DFT results

When Sr8HfIr4Ta3O24 (P-1) is calculated with r²SCAN (remark: the magnetic order is undecided), the total magnetic moment per atom is 0.03 Bohr magnetons per atom. We ran r²SCAN on orthorhombic NaBiO3 (Pnma) and found that its total magnetic moment per atom is 0.00 Bohr magnetons per atom. We ran HSE06 on orthorhombic Mg2CdS3 (Cmc21) and found that its total magnetic moment per atom is 0.00 Bohr magnetons per atom. We ran r2SCAN+rVV10 on CdIn4As4Se (R3m) and found that its bulk modulus B is 59 GPa. When tetragonal Sc15N17 (I4mm) is calculated with r2SCAN+rVV10, the volume per atom is 11.4 Å^3/atom. We ran r2SCAN+rVV10 on monoclinic Ag2CdSnSe4 (Pc) and found that its modulus of rigidity (G) is 11 GPa and its Young's modulus is 32 GPa. We ran r²SCAN on monoclinic LiHf2N3 (C2/m) and found that its formation energy is -1.74 eV atom⁻¹. When cubic Be26PdS27 (F-43m) is calculated with r²SCAN, the formation energy is -1.15 eV atom⁻¹. When interstitial H in Ru3Rh2ZnSi4 (C2/m) is calculated with r²SCAN, the total magnetic moment of the cell with one extra H atom relative to the pristine cell is 0.00 μ_B. We ran r²SCAN on the (100) surface of FeIr2Be (Fm-3m) and found that its surface formation energy is 2.85 J/m². When a (0 0 1) slab of monoclinic Zr8C2N (C2/m) is calculated with r2SCAN+rVV10, the electron work function is 4.20 eV. When a (1 1 2) slab of tetragonal MgSc2Zr2N5 (I4/mmm) is calculated with PBEsol, the surface formation energy is 1.74 J/m². We ran r²SCAN on a (0 0 1) slab of tetragonal CoRh4Ge2 (P4/mmm) (slab: large) and found that its adsorption energy E_ads of N at the r2SCAN level is -0.51 eV, its adsorption energy E_ads of O at the r2SCAN level is 0.95 eV and its r2SCAN adsorption energy of N relative to that of O is -1.46 eV. We ran r2SCAN+rVV10 on trigonal Mg2SnI6 (P-31m) and found that its volume per atom is 36.8 Å^3/atom. When LiZnGaSi3S3 (Pmc21) is calculated with r2SCAN+rVV10, the formation energy is -0.72 eV atom⁻¹. When monoclinic YScBr3 (C2/m) is calculated with HSE06+D3, the theoretical bandgap is 1.08 eV.